the (100) orthorhombic Cu<sub>2</sub>NiSn surface (space group Pmmn) (8.6 Å thick film) was studied in DFT (PBEsol), where its workfunction equals 4.8 eV.

As measured, Ti2O3 (R-3c) has a work function of 3.9 eV (single crystal, (10-12) face, UHV cleaved). Within DFT (PBEsol), the (0001) surface of corundum-type Ti2O3 (space group R-3c) (9.3 Å film) is found to have a workfunction of 3.2 eV.